{"formula": "clathrate-I Na4Si23", "case": "(111) surface, terminated by Si over 3 Si", "xc": "r2SCAN", "work function [eV]": 3.86}